Calculated properties

RuLuKH6 [F-43m] by HSEsol+SOC → theoretical E_gap 3.57 eV
CaIrMnSi2 [I-4m2] by DFT-r2SCAN → density of states N(E) averaged over approximately EF ± 0.2 eV 0.283 states/eV per atom, spin polarization around the Fermi energy 11.28 %, max. atomic spin moment ms 3.035 μ_B
Ti4Sc2C3 [C2/m] by DFT-r2SCAN → theoretical E_gap 0.00 eV
PtNiCuAl3 [P3m1] by DFT-HSE06 → density of states N(E) averaged over approximately EF ± 0.2 eV 0.190 states/eV per atom, G_Hill 66.02 GPa, Hill Young's modulus EH 174.6 GPa, C11 278.3 GPa, C12 116.2 GPa, C13 92.23 GPa
Y3ZnN [Pmmm], same cell size and shape as MgY3N by DFT-HSE06 → theoretical E_gap 0.00 eV
Zr4SbC2As [P-6m2] by DFT-PBEsol → ρ(300 K) 45.4 μΩ·cm
Cs2N3I [P4/mbm] by DFT-PBEsol → me* 0.62 m_0
La4Ti2MgZnN2 [I4/mmm] by MACE-MPA-0 (machine-learned potential) → lowest optical-branch frequency at the BZ center (negative for an imaginary mode) -47.54 cm^-1
Pt2Pd6Zr [Immm] by DFT-r2SCAN → density of states N(E) averaged over approximately EF ± 0.4 eV 0.826 states/eV per atom, maximum zone-centre vibrational frequency of the computational cell 198.6 cm^-1, mixing energy relative to ZrPt8 and ZrPd8 in the I4/mmm structure -6.311 meV/atom
PdKO6Br [P312] by DFT-r2SCAN (remark: doubtful) → hole eff. mass (directional harmonic avg.) 5.482 m_0
PbZrY [P4/nmm] by DFT-HSE06 → density of states N(E) averaged over approximately EF ± 0.4 eV 0.545 states/eV per atom
CdCa3O4 [Pmmm], (001) in-plane biaxial strain of -1.5% by r²SCAN+D3(BJ)-ATM (remark: without LO-TO splitting) → ω_max(Γ) 474 cm^-1
PdLaSb [F-43m], same cell size and shape as ErPdSb by DFT-PBEsol → lowest optical-branch frequency at the BZ center (negative for an imaginary mode) 148.4 cm^-1
GaYMgGe2 [P3m1] by DFT-HSE06 → density of states N(E) averaged over approximately EF ± 0.2 eV 0.104 states/eV per atom, G_Hill 45.73 GPa, Hill Young's modulus EH 112.0 GPa, C11 130.8 GPa, C12 40.30 GPa, C13 37.41 GPa
TlRbSe [R3m], same cell size and shape as RbTlS by DFT (LDA) → theoretical smallest direct gap 1.439 eV
BeCuAgSiS4 [I-4] by BEEF-vdW → hole eff. mass (directional harmonic avg.) 0.633 m_0, G_Hill 30.16 GPa, Hill Young's modulus EH 79.41 GPa, maximum zone-centre vibrational frequency of the computational cell 554.5 cm^-1, mixing energy relative to BeCu2SiS4 and BeAg2SiS4 in the I-42m structure 23.21 meV/atom, Poisson's ratio (Hill) 0.316
stannite-type InMn2CuSe4 by DFT-PBEsol (remark: without LO-TO splitting) → ω_max(Γ) 235 cm^-1
AlB2N3 [Imm2], -1.5% uniaxial strain along [010], other dimensions held by LAK → E(ε) − E(0) 4.081 meV/atom, uniaxial stress σ (positive in tension) -10.96 GPa
GaRuMg [I4mm] by optB88-vdW (remark: doubtful: it includes the strain energy of another functional's geometry) → enthalpy of formation -0.20 eV/atom
AlGa3Ir4 [P4/mmm] by PET-OMat-S (machine-learned potential) → bulk modulus 215 GPa
Y4MgSe7 [Cm], +3% uniaxial deformation along [010], cell otherwise fixed by AM05 → theoretical smallest direct gap 1.176 eV
TiWSeTe3 [P3m1] by rVV10 → lowest optical-branch frequency at the BZ center (negative for an imaginary mode) 19.55 cm^-1
AlZr6O [R-3] by DFT-PBEsol → theoretical E_gap 0.00 eV
Sn4S3Se [I4/mmm] by DFT-PBEsol → volume 24.3 A^3/atom
SnAl2MgO6 [R3], (0001)-plane biaxial strain: +1.5%, cell clamped out of plane by DFT-PBEsol → theoretical E_gap 3.06 eV
Co5Ni [P4/mmm] by DFT-r2SCAN → lowest optical-branch frequency at the BZ center (negative for an imaginary mode) 119.2 cm^-1
Zn2Mg3O5 [R-3m], external pressure of 2 GPa by DFT-r2SCAN → cell parameter a 2.983 Å, unit-cell parameter c 36.40 Å, D_calc 5.038 g cm⁻³, mean distance to the closest neighbouring atom 2.096 Å, minimum first-shell distance around Mg 2.085 Å, distance from magnesium to the furthest atom in its first coordination sphere 2.101 Å
ZrSn2S5Se [P3m1], -1.6% biaxial strain in the (0001) plane by PET-OMat-S+D3(BJ) (machine-learned potential) (remark: without LO-TO splitting) → ω_max(Γ) 361 cm^-1
CsCl-type KH, (001) in-plane biaxial strain of -1.2% by DFT (LDA) (remark: without LO-TO splitting) → ω_max(Γ) 513 cm^-1
Al6Pd4RuCo [I4/mmm] by MACE-MPA-0 (machine-learned potential) → G_Hill 64.68 GPa, Hill Young's modulus EH 171.7 GPa, maximum zone-centre vibrational frequency of the computational cell 335.4 cm^-1, Poisson's ratio (Hill) 0.327, longitudinal sound speed in the polycrystalline material 5.794 km s⁻¹, speed of sound (shear waves, polycrystal) 2.937 km s⁻¹
Ga4InP2Sb3 [I-4m2] by MACE-MPA-0 (machine-learned potential) → enthalpy of formation -0.20 eV/atom
CrMoPt8 [P4/m] by WC → net magnetic moment μ 0.17 μB per atom